Simulation summary

The (100) surface plane of cubic Co2ZnGe [No. 225] (top layer half a layer of ZnGe, then 2 Co) was studied in DFT-r2SCAN, where its surface energy equals 2.09 J/m2.
triclinic Ba(NH3)2S2 [No. 2] was studied in DFT-HSE06, where its theoretical monolayer bandgap Eg equals 2.35 eV.